First-principles data

formula; symmetry; case; lab value; theory; remark; result
phenacite-type Ge3N4; -; -; Ge3N4 (phase not stated): formation enthalpy -0.0967 eV/atom (298 K); PBEsol+D3(BJ); doubtful: it includes the strain energy of another functional's geometry; formation energy -0.27 eV per atom
GaInAsSb; R3m, #160; -; -; MACE-MPA-0 (machine-learned potential); -; volume 29.7 Å³ per atom
Cr2CO; P-6m2, #187; (11-20) surface, 4.1 Å film; -; DFT-PBE; doubtful; "mean distance to the nearest neighbour 1.946 Å; distance between the film's outermost nuclei 2.714 Å; shortest distance between two atoms 1.926 Å"
NiFe2; P-3m1, #164; (10-10) surface, 10.5 Å film; -; PET-OMat-S (machine-learned potential); -; surface energy 2.25 J/m²
CsGaS2-mC16; C2/c; (001) surface, 13.8 Å film; -; PBEsol+D3; doubtful: it includes the strain energy of another functional's geometry; surface energy 0.55 J/m²
MoWTe4; P-6m2, #187; antimony at the tellurium position (Sb_Te) (next to 3 Mo), 1 in 16; -; rev-vdW-DF2; -; substitution energy 1.10 eV
Sc2YN3; P-3m1, #164; (10-10) surface, 8.5 Å film; -; DFT-PBE; -; work function 3.61 eV
InAlN2; P-4m2, #115; -; -; DFT-PBEsol; -; bulk modulus 166 GPa
Cd3SSeTe; Imm2, #44; (100) surface, 4.4 Å film; -; DFT-PBE; -; ionization energy 5.38 eV
Nb3HfO8; Pmmm, #47; -; -; DFT-PBEsol; -; "lattice constant a 3.004 Å; lattice constant b 6.852 Å; lattice constant c 6.922 Å; density 6.822 g/cm³; mean distance to the nearest neighbour 2.026 Å; mean distance from Nb to its 6 nearest neighbours 2.050 Å"
SnSiO4; P-42_1m, #113; -; -; HSE06@PBE; -; theoretical smallest direct gap 3.966 eV
GaInAl2Te4; I222, #23; -; -; DFT-PBEsol; -; highest zone-centre vibration of the computed cell 303.3 cm⁻¹
A15 Cr3Si; -; gallium at the silicon position (Ga_Si), 1 in 8; -; DFT-PBEsol; -; "lattice constant a 4.474 Å; mean distance from the doped site to its 12 nearest neighbours 2.525 Å; change in volume per atom 0.560 %"
W3Mo2; -; (100) film, about 13 Å thick ({211} on the underlying cubic axes), with Ta for the outermost W; -; r²SCAN+rVV10; -; density of states within about 0.2 eV of the Fermi level 0.652 states/eV per atom
Mo2WS6; Cm, #8; two-dimensional structure, 1 layer; -; PW91; -; ionization energy 5.89 eV
MgRbBO3; P6_3/mmc, #194; neutral rubidium vacancy defect (v_Rb), 36-atom cell; -; DFT-PBEsol; doubtful: the moment doesn't fit the electron count, so bands are partly filled on this k-mesh; "net spin moment of the cell 0.774 μB; largest spin moment on one atom 0.060 μB"